At the rev-vdW-DF2//r²SCAN+rVV10 level, the ligand transfer F* + TiCl4 → Cl* + TiFCl3, which hands Cl to a top Y atom (originally bonded to 3 O and 3 F) on fluorinated bixbyite Y2O3(111), F areal density 3.1 × 10¹⁴ cm⁻² (1.94 nm² supercell) (remark: r2SCAN+rVV10 missed its lab check on barriers; the ligand ends on another atom; the products lie above the transition state; the reagent may bind far more strongly at the surface's O; the saddle covers only part of the step) shows an overall barrier (largest rise from any state to a later one, desorption included) of 1.57 eV.

According to r²SCAN+rVV10, the ligand transfer F* + SnCl4 → Cl* + SnFCl3, which hands Cl to a top In atom (originally bonded to 6 F) on (01-12)-oriented InF3 surface (1.17 nm² supercell) (remark: this method missed its lab check on barriers; a higher saddle may lie on the way; a lower path may exist; a more strongly bound state lies off this path; the barrier may be largely the molecule's release from another site; the saddle may be that of another motion) has an overall barrier (largest rise from any state to a later one, desorption included) of 1.66 eV.

At the BEEF-vdW on rescaled rev-vdW-DF2 geometries level, outdiffusion of atomic oxygen at the silicon/titanium-terminated Ti5Si3(0001) surface (weakest-bound of 5 O adatoms per supercell (10.4 atoms/nm²), from its preferred site 2.15 to 4.3 Å below the surface to its preferred subsurface site in the top 2.15 Å, others still adsorbed) (remark: not checked against measurements) shows an overall barrier (without zero-point energy) of 2.66 eV.

At the r²SCAN+rVV10 level, the etch step *TaF2 + *F → TaF3(g) (the Ta is an adatom, and takes F from the terrace) on Ta(110) with 3.3 F/nm² on the terrace (1.23 nm² supercell) (remark: not checked against measurements; a structure isn't fully relaxed) shows an overall barrier (largest rise from any state to a later one, desorption included) of 4.78 eV.

According to HSE06-D3(BJ)//r²SCAN+rVV10, the reaction Hf-N-H* + TaCl5 → Hf-N-TaCl4* + HCl (next cycle's ligand exchange; following N-H* + HfCl4 → N-HfCl3* + HCl and then N-HfCl3* + NH3 → N-HfCl2(NH2)* + HCl and then N-HfCl2(NH2)* + NH3 → N-HfCl(NH2)2* + HCl and then N-HfCl(NH2)2* + NH3 → N-Hf(NH2)3* + HCl; the grafted Hf is bonded to one N and two NH2 of the surface) on β-Si3N4 (0001) surface with NH2 and NH densities of 6.0 and 6.0 nm⁻², respectively (1.50 nm² supercell) (remark: r2SCAN+rVV10 missed its lab check on barriers; a higher saddle may lie on the way; other bonds change too; the path ends above the lowest product, and the step's own rise may be far lower) has an overall barrier (largest rise from any state to a later one, desorption included) of 1.76 eV.

At the ωB97M-V//r²SCAN+rVV10 level, the reaction O-H* + O-Zr(C5H5)(NMe2)2* → (O)2Zr(C5H5)(NMe2)* + HNMe2 (later ligand exchange; following O-H* + ZrCp(NMe2)3 → O-Zr(C5H5)(NMe2)2* + HNMe2; the grafted Zr is bonded to one O and one OH of the surface) on hydroxylated (0001) surface of hexagonal La2O3 with 10.0 OH groups per nm² (1.20 nm² supercell) (remark: r2SCAN+rVV10 missed its lab check on barriers; may be largely strain; other bonds change too; the path ends above the lowest product, and the step's own rise may be far lower) shows an overall barrier (largest rise from any state to a later one, desorption included) of 0.77 eV.

According to ωB97M-V//r²SCAN+rVV10 with a CCSD(T) cluster correction, the etch step (*O)SiF3 + CF3(g) → *OCF3 + SiF3(g) (CF3• breaking the last Si-O back bond, from the O side; once the site has reacted with 1 HF) on non-crystalline SiO2 with 4.1 F atoms per square nanometre (bonded neighbors of one Si in the initial state: F (1.56 Å), F (1.56 Å), F (1.57 Å), O (1.60 Å), lateral cell area 1.45 nm²) (remark: this method missed its lab check on barriers; includes a rearrangement after desorption; one patch of a glass that a learned potential made; one site of one small amorphous model; semilocal DFT tends to lower or remove radicals' barriers; the surface is metastable, as it has a lower form) has an overall barrier (largest rise from any state to a later one, desorption included) of 2.82 eV.

At the HSE06-D3(BJ)//r²SCAN+rVV10 level, the etch step (*Si)2(*SiH)Si• + Br2(g) → (*Si)2(*SiH)SiBr + Br(g) (the dangling bond taking Br from Br2) on (2×1)-reconstructed Si(100) surface with each dimer atom capped by a single H (cell area 1.18 nm²) (remark: this method missed its lab check on barriers; its electronic state is in doubt; no saddle was found; semilocal DFT tends to lower or remove radicals' barriers) shows an overall barrier (largest rise from any state to a later one, desorption included) of 0.51 eV.

At the RPBE//r²SCAN+rVV10 level, the etch step *Hf + *OH + HF(g) + NH3(g) → *Hf-F + H2O(g) + NH3(g) (HF turning OH into H2O, with NH3 as the proton's relay) on aminated monoclinic HfO2(001) surface carrying 3.8 μ-NH2 and 3.8 μ-OH groups per nm² (1.06 nm² supercell) (remark: not checked against measurements; a higher saddle may lie on the way; other bonds change too; the barrier may be largely the molecule's release from another site; the path doesn't form the gaseous product; the surface is metastable, as it has a lower form) shows an overall barrier (largest rise from any state to a later one, desorption included) of 0.54 eV.

According to r²SCAN+rVV10 on rescaled rev-vdW-DF2 geometries, inward migration of O at the N-terminated (10-11) surface of ε-TaN (4.8 oxygen adatoms per square nanometer (4 per cell), all left on the surface but the most weakly bound, which moves from its best surface site to its best buried site no deeper than 2.15 Å) (remark: not checked against measurements; the saddle leads to a state with a displaced host atom; the saddle leads to a state with another adatom moved) has an overall barrier (without zero-point energy) of 3.33 eV.

At the r²SCAN+rVV10 level, the ligand transfer F* + HCOOH → HCOO* + HF, which hands HCOO to a top Sc atom (originally bonded to 5 F) on ScF3(100) slab at its fivefold-coordinated site (1.62 nm² supercell) (remark: this method missed its lab check on barriers; a lower path may exist; the product has a lower form) shows an overall barrier (largest rise from any state to a later one, desorption included) of 1.72 eV.

At the RPBE on rescaled rev-vdW-DF2 geometries level, inward diffusion of P at the Si-terminated TaSi2(10-12) surface (1.0 P atoms/nm², from its most stable site on the surface to that up to 2.15 Å deep) (remark: not checked against measurements) shows an overall barrier (without zero-point energy) of 4.36 eV.

According to r²SCAN+rVV10 on rescaled rev-vdW-DF2 geometries, N in-diffusion at Si-terminated ZrSi2(021) (axes c < a < b, the most weakly bound atom of an adsorbed layer of 9.8 N atoms/nm² (6 per cell), with the others left on the surface, from its most stable site up to 2.58 Å deep to that 2.58 to 5.16 Å deep) (remark: not checked against measurements; the layer reconstructs the surface, and other reconstructions may be lower; metastable, as a structure with one of the layer's atoms under the surface lies lower) has an overall barrier (without zero-point energy) of 2.48 eV.

At the rev-vdW-DF2//r²SCAN+rVV10 level, the etch step *RuCl2 + *Cl → RuCl3(g) (the Ru is an adatom, and takes Cl from the terrace) on (110) RuAl with 4.0 Cl nm⁻² on its terrace (1.00 nm² supercell) (remark: not checked against measurements; its electronic state is in doubt; r2SCAN+rVV10's magnetism here may be an artefact; the open-shell product is less sure) shows an overall barrier (largest rise from any state to a later one, desorption included) of 5.22 eV.

According to RPBE on rescaled rev-vdW-DF2 geometries, outward diffusion of P at the Rh(111) surface (1.8 P atoms/nm², from its most stable site 2.15 to 4.3 Å deep to that on the surface) (remark: not checked against measurements; the saddle leads to a state with a displaced host atom) has an overall barrier (without zero-point energy) of 0.71 eV.

At the RPBE//r²SCAN+rVV10 level, the etch step *OH + *OH → *O + H2O(g) (H2O forming from OH and a neighbouring OH; once the site has reacted with 2 HF) on pristine wurtzite ZnO(10-10) (cell area 1.34 nm²) (remark: not checked against measurements; a better way to the gas may need less; a higher saddle may lie on the way; includes a rearrangement after desorption; the initial surface may have a lower form) shows an overall barrier (largest rise from any state to a later one, desorption included) of 1.79 eV.

According to rev-vdW-DF2//r²SCAN+rVV10, the reaction F* + SiF3* → SiF4 (ligand's removal by a reducing agent's fragment; following SiF4 → SiF3* + F*; the grafted Si is bonded to three W of the surface) on adsorbate-free W(110) (1.13 nm² supercell) (remark: not checked against measurements; a higher saddle may lie on the way; the saddle covers only part of the step) has an overall barrier (largest rise from any state to a later one, desorption included) of 1.04 eV.

At the rev-vdW-DF2 level, near-surface N migration away from the bulk at stepped Ir(211) (4 N adatoms per cell (5.5 nm⁻²), the most weakly bound one resurfacing from its preferred site at most 2.15 Å deep to its preferred surface site while the rest remain adsorbed) (remark: not checked against measurements) shows an overall barrier (without zero-point energy) of 0.36 eV, a zero-point correction to the barrier of -0.04 eV and a rate prefactor (300 °C) of 9.4e+12 s⁻¹.

At the r²SCAN+rVV10 on rescaled rev-vdW-DF2 geometries level, N diffusion into the Ru(10-11) surface (starting at the energetically preferred surface site and ending at the preferred site in the first 2.15 Å below the surface, 1.5 N atoms/nm²) (remark: the same calculation in rev-vdW-DF2 missed its lab check) shows an overall barrier (without zero-point energy) of 2.36 eV.

At the RPBE//r²SCAN+rVV10 level, the etch step *Zr + *NH2 + HF(g) → *Zr-F + NH3(g) (HF turning NH2 into NH3; once the site has reacted with 2 HF) on clean ZrN(100) slab (1.36 nm² supercell) (remark: not checked against measurements; a better way to the gas may need less; its electronic state is in doubt) shows an overall barrier (largest rise from any state to a later one, desorption included) of 1.05 eV.

According to rev-vdW-DF2, outdiffusion of atomic carbon at the nickel/silicon-terminated NiSi(010) surface (a, b, c labelled so that b < a < c, 1.7 C atoms per square nanometre, from the lowest-energy site no deeper than 2.15 Å to the lowest-energy site on the surface) (remark: not checked against measurements; a host atom moved far off its site; the saddle leads to a state with a displaced host atom) has an overall barrier (without zero-point energy) of 0.67 eV, a zero-point correction to the barrier of -0.01 eV and a rate prefactor (300 °C) of 5.2e+12 s⁻¹.

According to RPBE//r²SCAN+rVV10, the etch step (*Ge)GeF3 + F(g) → *Ge• + GeF4(g) (F• breaking the last Ge-Ge back bond; once the site has reacted with 2 HF) on Ge(110), with one H on each top Ge atom (1.36 nm² cell) (remark: r2SCAN+rVV10 missed its lab check on barriers; no saddle was found; semilocal DFT tends to lower or remove radicals' barriers) has an overall barrier (largest rise from any state to a later one, desorption included) of 0.00 eV.

At the rev-vdW-DF2 level, S in-diffusion at Si-terminated IrSi(011) (lattice parameters ordered b < a < c, 1.3 atoms nm⁻² S, S moving from its lowest-energy site at 0–2.15 Å depth to its lowest-energy site at 2.15–4.3 Å depth) (remark: not checked against measurements; metastable, as a structure with a displaced host atom lies over 1 eV lower; a whole plane shifted sideways, so it may depend on the slab's size) shows an overall barrier (without zero-point energy) of 1.24 eV, a zero-point correction to the barrier of -0.04 eV and a rate prefactor (300 °C) of 1.2e+13 s⁻¹.

According to HSE06-D3(BJ)//r²SCAN+rVV10, the ligand transfer F* + AlCl(CH3)2 → CH3* + AlFCl(CH3), which hands CH3 to a top Ti atom (originally bonded to 4 O and 2 F) on anatase TiO2(101) after fluorination to 10.3 F nm⁻² (1.16 nm² supercell) (remark: r2SCAN+rVV10 missed its lab check on barriers; a higher saddle may lie on the way; a more strongly bound state lies off this path; the path was followed in a higher electronic state) has an overall barrier (largest rise from any state to a later one, desorption included) of 0.72 eV.